First-principles data

Al6Re (space group Cmcm) (0.2 at.% excess Al) was studied in r2SCAN + dilute-defect thermodynamics (remark: this method missed its lab check on diffusion in compounds; a lower path may exist; may depend on the cell's size), where its effective activation energy for divacancy-mediated diffusion along the a axis at 300 °C (formation + migration) equals 4.67 eV.